1. W2IrRh in P4/mmm, (110) surface, 7.7 Å film: GGA-PBEsol density of states within about 0.2 eV of the Fermi energy 0.967 states/eV per atom
2. Rh-In compound Rh2In3, (0001)-oriented film, about 11 Å thick, with Al for the outermost In: HSE density of states within about 0.2 eV of the Fermi energy 0.421 states/eV per atom
3. (10-10)-oriented hexagonal Ba-Ir-Ga compound BaIrGa2 surface in P63/mmc, 7.4 Å film: vdW-DF-cx density of states within about 0.2 eV of the Fermi energy 0.969 states/eV per atom
4. Zr-Pd-Al compound Zr2PdAl, (110)-oriented film, about 11 Å thick, with Ga for the outermost Al: HSE density of states within about 0.2 eV of the Fermi energy 0.501 states/eV per atom
5. (110)-oriented Heusler ScAu2Al surface, 6.9 Å film: HSE (remark: doubtful) density of states within about 0.2 eV of the Fermi energy 0.370 states/eV per atom
6. HfZr2TiN4 in P4mm, (110) surface, 4.5 Å film: r²SCAN density of states within about 0.2 eV of the Fermi energy 0.487 states/eV per atom
7. hexagonal KCoCl3 (potassium cobalt chloride) in P63/mmc, (10-10) surface, 11.8 Å film: vdW-DF2 density of states within about 0.2 eV of the Fermi energy 0.832 states/eV per atom, spin polarisation of the electronic states near the Fermi level -99.16 %, highest spin moment of any atom 2.479 μ_B
8. AlNbC2 in R-3m, (11-20) surface, 9.3 Å film: r²SCAN density of states within about 0.2 eV of the Fermi energy 0.217 states/eV per atom
9. rhombohedral SnAsTe3 in R3m: HSE density of states within about 0.2 eV of the Fermi energy 0.395 states/eV per atom
10. Ta-Pt compound TaPt, (110)-oriented film, about 9 Å thick ({11-22} on the underlying hexagonal axes), with Pd for the outermost Pt: GGA-PBEsol density of states within about 0.2 eV of the Fermi energy 0.791 states/eV per atom
11. rhombohedral Hf2ZrTiN4 (hafnium zirconium titanium nitride) in R-3m: HSE density of states within about 0.2 eV of the Fermi energy 0.269 states/eV per atom
12. (110)-oriented orthorhombic Y-Zr-Ga compound YZr2Ga surface in Cmcm, 4.2 Å film: GGA-PBEsol (remark: doubtful) density of states within about 0.2 eV of the Fermi energy 1.412 states/eV per atom
13. Mo3Co3Al2 in R32, (10-10) surface, 6.0 Å film: r2SCAN+rVV10 density of states within about 0.2 eV of the Fermi energy 1.066 states/eV per atom
14. Ta4Pt in I4/m: TM density of states within about 0.2 eV of the Fermi energy 0.740 states/eV per atom
15. HfTi2Sb (hafnium titanium antimonide), (001)-oriented film, about 8 Å thick (on the ordered crystal's own axes): GGA-PBEsol density of states within about 0.2 eV of the Fermi energy 1.370 states/eV per atom
16. trigonal CoPt2O6 (cobalt platinum oxide) in P-31m, (10-10) surface, 13.2 Å film: GGA-PBEsol density of states within about 0.2 eV of the Fermi energy 0.730 states/eV per atom, spin polarisation of the electronic states near the Fermi level -13.85 %, highest spin moment of any atom 2.572 μ_B
17. La-Au-Zn compound La3AuZn2, (110)-oriented film, about 8 Å thick, with Hg for the outermost Au: GGA-PBEsol density of states within about 0.2 eV of the Fermi energy 1.104 states/eV per atom
18. YNiIn in P-62m: GGA-PBEsol (remark: doubtful) density of states within about 0.2 eV of the Fermi energy 0.753 states/eV per atom
19. (11-20)-oriented trigonal TiNb3C2P2 surface in P3m1, 8.1 Å film: r²SCAN density of states within about 0.2 eV of the Fermi energy 0.504 states/eV per atom
20. (110)-oriented tetragonal Sc-Zr-Ni compound Sc4ZrNi5 surface in P4/mmm, 8.8 Å film: HSE density of states within about 0.2 eV of the Fermi energy 0.531 states/eV per atom
21. tetragonal Sc4TiAs5 (scandium titanium arsenide) in I4/m, (100) surface, 8.4 Å film: SCAN+rVV10 density of states within about 0.2 eV of the Fermi energy 0.426 states/eV per atom
22. (110)-oriented tetragonal Zr-Ti-Ag compound Zr3Ti2Ag surface in P4/mmm, 8.7 Å film: HSE density of states within about 0.2 eV of the Fermi energy 1.027 states/eV per atom
23. (010)-oriented orthorhombic Ta-Pd compound Ta5Pd surface in Cmmm, 13.5 Å film: BEEF-vdW density of states within about 0.2 eV of the Fermi energy 1.115 states/eV per atom
24. CuInGa3 in P21/m, (010) surface, 7.8 Å film: r2SCAN+SOC density of states within about 0.2 eV of the Fermi energy 0.359 states/eV per atom